DFT results

1. SSr4Te3 (Pm-3m, cubic): SCAN ΔEf -2.02 eV/atom
2. CsTlTcFCl5 (P4mm): r2SCAN+SOC ΔEf -1.44 eV/atom